Simulation summary

LiSH (Cc) was studied in G0W0 from r2SCAN, where its calculated least direct gap by G0W0 with spin-orbit coupling equals 6.30 eV and its calculated excess of the least direct gap over the band gap by G0W0 with spin-orbit coupling equals 0.00 eV.

MoAl12 (Im-3) was studied in PBEsol, at 300 K with vibrations, where its volume at 300 K with vibrations by PBEsol equals 16.68 Å³ per atom.

Within DFT (r2SCAN), LaRu (Pnma) is found to have a density of 7.77 g/cm³, an energy above competing phases of 77 meV/atom, a cohesive energy of 5.28 eV/atom and a states at Fermi level of 0.52 per eV per atom.

C15 TaV2 was studied in phonons alone in PBEsol, at 300 K, where its mean free path of electrons at 300 K equals 1.8 nm.

Within r2SCAN+rVV10, ReAl (P4/nmm) is found to have a net moment of 0.0 μB per atom.

Within a calculation of effective masses (r2SCAN on HSE06's structure, without spin-orbit coupling), Sr2PbO4-type dicadmium stannate is found to have a distance from the holes' edge to the other spin's of 0.00 eV and a mean mass of the heavier carrier in r2SCAN of 2.98 mₑ.

Within DFT (PBEsol), L12 LiAu3 is found to have a rise of the phonon-limited resistivity with temperature at 300 K of 0.35 % per K.

Within linear response in r2SCAN, LiMg4Sn2B6 (P-3m1) is found to have an electron-phonon coupling λ of 0.68.

Within r2SCAN+rVV10, K2YScSe4 (P2/m) is found to have a density of 4.04 g/cm³, an energy above competing phases of 10 meV/atom and a cohesive energy of 4.62 eV/atom.

Within DFT (r2SCAN), La2MgSn2 (P4/mbm) is found to have a phonon-limited resistivity at 300 K along the best direction in r2SCAN of 60.82 μΩ cm, a ratio of the highest to the lowest resistivity by direction in r2SCAN of 1.28, a phonon-limited resistivity at 77 K by Ziman's formula in r2SCAN of 13.54 μΩ cm, a rise of the phonon-limited resistivity with temperature at 300 K in r2SCAN of 0.349 % per K, a Drude lifetime of the electrons at 300 K in r2SCAN of 13.7 fs and a plasma energy in r2SCAN of 2.24 eV.

Pb4Bi2O7 (C2/m) was studied in r2SCAN+rVV10, where its volume equals 19 Å³ per atom.

Within r2SCAN+rVV10, RbBr2Cl (Pmc2_1) is found to have a volume of 34 Å³ per atom.

Within scattering in proportion to the density of states in r2SCAN with spin-orbit coupling, Li4CeSi2 (R-3m) (temperature: 300, doping: 20) is found to have a Seebeck coefficient with 10²⁰ electrons per cm³ at 300 K, with scattering in proportion to the density of states of -9 μV/K and a Seebeck coefficient with 10²⁰ holes per cm³ at 300 K, with scattering in proportion to the density of states of 115 μV/K.

ZrTi2S6 (C2/m) was studied in r2SCAN+rVV10, where its volume equals 20 Å³ per atom.

Within hybrid DFT (HSE06), Mg4ScPS4 (P4_2/m) is found to have a volume of 18 Å³ per atom.

Within DFT (r2SCAN), Y3P (Pnma) is found to have an energy of formation of -0.9 eV per atom.

Within DFT (r2SCAN), AgTiO(AsO4) (Pna2_1) is found to have a density of 4.69 g/cm³, an energy above competing phases of 11 meV/atom and a cohesive energy of 4.95 eV/atom.

Cs2AgScCl6 (Fm-3m) was studied in HSE06+D3, where its calculated least direct gap equals 4.99 eV, its density equals 3.77 g/cm³ and its energy above competing phases equals -12 meV/atom.

Within r2SCAN+D4, GeBr2 (R-3m) is found to have an energy of formation of -0.5 eV per atom.

Within DFT (r2SCAN), K2Al2Si3O10 (Fdd2) is found to have an energy of formation of -3.0 eV per atom.

MgCuP (Pnma) was studied in DFT (r2SCAN), where its density equals 4.48 g/cm³, its energy above competing phases equals -13 meV/atom and its cohesive energy equals 3.51 eV/atom.

Within r2SCAN+rVV10, Cs2CuHCl6 (C2/m) is found to have an energy of formation of -1.4 eV per atom.

Within r2SCAN with spin-orbit coupling, LuAgPo2 (P3m1) is found to have a share of the conduction edge's spins on one axis in r2SCAN of 50 %, a spin splitting at the conduction edge in r2SCAN of 35 meV, a spin splitting at the valence edge in r2SCAN of 1 meV, a linear coefficient of the conduction edge's spin splitting in r2SCAN of 2.20 eV Å and a linear coefficient of the valence edge's spin splitting in r2SCAN of 0.05 eV Å.

BiInSe3 (R3m) was studied in r2SCAN+rVV10, where its net moment equals 0.0 μB per atom.